PBEsol+SOC run on YAl2Ge2 (yttrium aluminum germanide) (space group P-3m1, #164) finished: calculated E_g = 0.00 eV
r²SCAN+rVV10+SOC run on Ta2NbRu6Pt3 intermetallic (space group C2/m, #12), pressurized to 4 GPa finished: electronic density of states near the Fermi level (within about 0.4 eV) = 0.669 states/eV per atom
r2SCAN meta-GGA run on MgCd2Zn3O6 (magnesium cadmium zinc oxide) (space group P3m1, #156) (remark: without LO-TO splitting) finished: highest optical phonon frequency at Γ = 616 cm⁻¹
DFT (PBEsol) run on OsSi2 (osmium silicide) (space group P4/mmm, #123) (remark: doubtful) finished: Fermi-surface average of v_F = 4.472 10⁵ m/s
HSE06 hybrid DFT run on LiCd2GaS4 (lithium cadmium gallium sulfide) (space group I-42m, #121), (001) biaxial strain, ε = -3% (remark: without LO-TO splitting) finished: highest optical phonon frequency at Γ = 362 cm⁻¹
HSE06 hybrid DFT run on Mg5NbO6 (magnesium niobium oxide) (space group C2/m, #12) finished: atomic volume = 9.8 Å³ per atom
DFT-LDA run on MgCd2HgS4 (space group Pm), +2.4% uniaxial strain along [001] finished: calculated E_g = 0.84 eV
HSE06 hybrid DFT run on CaPdIn5 intermetallic (space group P4/mmm, #123) finished: calculated E_g = 0.00 eV
r2SCAN meta-GGA run on Ca2Pb3O8 (calcium lead oxide) (space group C2/m, #12), pressurized to 15 GPa finished: lattice parameter a = 11.01 Å, unit cell dimension b = 6.433 Å, c-axis lattice parameter = 5.370 Å, ρ = 7.797 g/cc, average nearest-neighbour interatomic distance = 2.137 Å
r²SCAN+rVV10+SOC run on Be2MgCdSe4 (space group I-4) finished: atomic volume = 21.5 Å³ per atom
WC run on InLiRbCsH6 (space group P3m1, #156) finished: calculated minimum direct band gap = 1.578 eV
HSE06 hybrid DFT run on BaAu2Ga2 intermetallic (space group I4/mmm, #139) finished: electronic density of states near the Fermi level (within about 0.2 eV) = 0.460 states/eV per atom
r²SCAN-L run on WAlSe4 (tungsten aluminum selenide) (space group Cmmm, #65) finished: enthalpy of formation = -0.37 eV/atom
DFT (PBEsol) run on Hg4SnSe4Te (space group I-4m2, #119) finished: electronic density of states near the Fermi level (within about 0.2 eV) = 0.210 states/eV per atom
DFT (PBEsol) run on ordered Mg0.4Zn0.6O (space group I-4m2, #119), (001) biaxial strain, ε = -1% finished: lowest ω_opt(Γ) (< 0 if imaginary) = 71.60 cm⁻¹, κ_l,avg (300 K) = 27.73 W/m·K, lattice thermal conductivity perpendicular to the c axis at 300 K = 32.46 W/m·K, lattice thermal conductivity (κ_xx + κ_yy + κ_zz)/3 at 300 K with one isotope per element = 29.74 W/m·K
DFT (PBEsol) run on Sn5SiP6 (space group Cm, #8) finished: electronic density of states near the Fermi level (within about 0.4 eV) = 0.112 states/eV per atom